{"compound": "Zr5Sn3", "space_group": "P63/mcm", "system": "(10-11) surface, ending in half a plane of Zr over Sn", "method": "r2SCAN", "outward displacement of the outermost Zr atoms relative to the slab centre [Å]": -0.68}
{"compound": "orthorhombic B3CoTi (010) surface", "space_group": "Cmcm", "system": "terminated by Co over B", "method": "r2SCAN", "outward displacement of the outermost Co atoms relative to the slab centre [Å]": -0.09}
{"compound": "tetragonal Ba3Si4 (100) surface", "space_group": "P4_2/mnm", "system": "terminated by Si over 3 Si, Ba and 4 Ba", "method": "r2SCAN", "outward displacement of the outermost Si atoms relative to the slab centre [Å]": -0.01}
{"compound": "rhombohedral molybdenum triboride (0001) surface", "space_group": "R-3m", "system": "terminated by half a plane of Mo over 3 B", "method": "r2SCAN", "outward displacement of the outermost Mo atoms relative to the slab centre [Å]": -0.34}
{"compound": "C2/c ferrous metasilicate clinopyroxene (110) surface", "system": "terminated by O over Fe", "method": "r2SCAN+U", "outward displacement of the outermost O atoms relative to the slab centre [Å]": 0.07}
{"compound": "Mg3Ta2O8", "space_group": "C2/c", "system": "(010) surface, ending in 2 Mg over 2 O", "method": "r2SCAN", "outward displacement of the outermost Mg atoms relative to the slab centre [Å]": -0.81}
{"compound": "orthorhombic mercury(II) hydroxide fluoride (100) surface", "space_group": "P2_12_12_1", "system": "terminated by half a plane of Hg over H", "method": "r2SCAN", "outward displacement of the outermost Hg atoms relative to the slab centre [Å]": -0.92}
{"compound": "monoclinic C4H8K2N4NiO10 (11-1) surface", "space_group": "P2_1/c", "system": "terminated by O (out of CHON) over half a plane of C2O2, H2O2, KHO2N, C, CHN (out of CHON) and KHO", "method": "r2SCAN+U+rVV10", "outward displacement of the outermost O atoms relative to the slab centre [Å]": -0.33}
{"compound": "trigonal lanthanum oxyselenide (01-11) surface", "space_group": "P-3m1", "system": "terminated by O over La", "method": "r2SCAN", "outward displacement of the outermost O atoms relative to the slab centre [Å]": -0.28}
{"compound": "monoclinic As2O4Sr (40-1) surface", "space_group": "C2", "system": "terminated by As over O, O, O, As, Sr, O and As", "method": "r2SCAN+rVV10", "outward displacement of the outermost As atoms relative to the slab centre [Å]": -0.04}
{"compound": "orthorhombic Mo3Sc2Si4 (100) surface", "space_group": "Pnma", "system": "terminated by half a plane of Sc over Si, Mo3Si2, Si, Si, Mo3Si2, Si, 4 Sc and Si", "method": "r2SCAN", "outward displacement of the outermost Sc atoms relative to the slab centre [Å]": -0.15}
{"compound": "CsCl-type LaIn", "space_group": "Pm-3m", "system": "(110) surface, ending in LaIn over LaIn", "method": "r2SCAN", "outward displacement of the outermost In atoms relative to the slab centre [Å]": -0.13, "outward displacement of the outermost La atoms relative to the slab centre [Å]": 0.17}
{"compound": "orthorhombic PRhTa (001) surface", "space_group": "Pnma", "system": "terminated by Ta over P", "method": "r2SCAN", "outward displacement of the outermost Ta atoms relative to the slab centre [Å]": -0.20}
{"compound": "triclinic CuGd2O14S2Te2 (010) surface", "space_group": "P-1", "system": "terminated by O over O and GdSO2Te", "method": "r2SCAN", "outward displacement of the outermost O atoms relative to the slab centre [Å]": -0.17}
{"compound": "α-CoV2O6", "space_group": "C2/m", "system": "(20-1) surface, ending in O over V", "method": "r2SCAN+U", "outward displacement of the outermost O atoms relative to the slab centre [Å]": -0.01}
{"compound": "hexagonal Al3Ni2Tm (10-10) surface", "space_group": "P6/mmm", "system": "terminated by half a plane of Al over Ni", "method": "r2SCAN", "outward displacement of the outermost Al atoms relative to the slab centre [Å]": -0.10}
{"compound": "rhombohedral iridium trioxide (10-11) surface", "space_group": "R-3c", "system": "terminated by half a plane of O over O and Ir", "method": "r2SCAN", "outward displacement of the outermost O atoms relative to the slab centre [Å]": 0.65}
{"compound": "CuMn(PO4)2", "space_group": "P21/m", "system": "(010) surface, ending in O over O, CuMnP2O4 and 2 O", "method": "r2SCAN", "outward displacement of the outermost O atoms relative to the slab centre [Å]": -0.24}
{"compound": "monoclinic chromium diphosphide (001) surface", "space_group": "C2/m", "system": "terminated by P over Cr", "method": "r2SCAN", "outward displacement of the outermost P atoms relative to the slab centre [Å]": -0.44}
{"compound": "Ru2TiGe", "space_group": "Fm-3m", "system": "(111) surface, ending in half a plane of Ti over Ru", "method": "r2SCAN", "outward displacement of the outermost Ti atoms relative to the slab centre [Å]": -0.23}
{"compound": "hexagonal NiPY (10-10) surface", "space_group": "P6_3/mmc", "system": "terminated by 0.5 Y (out of 2 Y) over Ni (out of NiP), P (out of NiP), 1.5 Y (out of 2 Y) and NiP", "method": "r2SCAN", "outward displacement of the outermost Y atoms relative to the slab centre [Å]": -0.35}
{"compound": "SrCaPt", "space_group": "Pnma", "system": "(001) surface, ending in Sr over Pt", "method": "r2SCAN", "outward displacement of the outermost Sr atoms relative to the slab centre [Å]": 0.24}
{"compound": "trigonal LaMnO6Sb (0001) surface", "space_group": "P312", "system": "terminated by half a plane of La over 3 O", "method": "r2SCAN+U", "outward displacement of the outermost La atoms relative to the slab centre [Å]": -0.58}
{"compound": "orthorhombic As4Sr5 (100) surface", "space_group": "Cmce", "system": "terminated by As over 2 Sr", "method": "r2SCAN+rVV10", "outward displacement of the outermost As atoms relative to the slab centre [Å]": -0.09}
{"compound": "trigonal BiGeTe3 (11-26) surface", "space_group": "P-31m", "system": "terminated by Te (out of BiGeTe3) over Ge0.5Te1.5 (out of BiGeTe3), BiGe0.5Te1.5 (out of BiGeTe3), BiGeTe2 (out of BiGeTe3) and BiGeTe3", "method": "r2SCAN+rVV10", "outward displacement of the outermost Te atoms relative to the slab centre [Å]": -0.06}
{"compound": "cubic InOSc3 (110) surface", "space_group": "Pm-3m", "system": "terminated by half a plane of Sc over ScInO", "method": "r2SCAN", "outward displacement of the outermost Sc atoms relative to the slab centre [Å]": -0.08}
{"compound": "orthorhombic Ba2O5Re (101) surface", "space_group": "Pnma", "system": "terminated by 2 O over Ba", "method": "r2SCAN", "outward displacement of the outermost O atoms relative to the slab centre [Å]": -0.10}
{"compound": "YAl", "space_group": "Cmcm", "system": "(010) surface, ending in Y over Al", "method": "r2SCAN", "outward displacement of the outermost Y atoms relative to the slab centre [Å]": -0.13}
{"compound": "BaSc2Bi2S", "space_group": "P4/mmm", "system": "(001) surface, ending in half a plane of Ba over Bi", "method": "r2SCAN+rVV10", "outward displacement of the outermost Ba atoms relative to the slab centre [Å]": -0.57}
{"compound": "monoclinic C16H14CaN2O4 (110) surface", "space_group": "C2/c", "system": "terminated by half a plane of H over H", "method": "r2SCAN+rVV10", "outward displacement of the outermost H atoms relative to the slab centre [Å]": 0.01}
{"compound": "trigonal Bi4In2S9 (01-12) surface", "space_group": "P-3c1", "system": "terminated by S over 2 S", "method": "r2SCAN+rVV10", "outward displacement of the outermost S atoms relative to the slab centre [Å]": -0.04}
{"compound": "monoclinic HgPSbSn3 (100) surface", "space_group": "P2_1/m", "system": "terminated by Hg over Sn and SnSb", "method": "r2SCAN+rVV10", "outward displacement of the outermost Hg atoms relative to the slab centre [Å]": -0.11}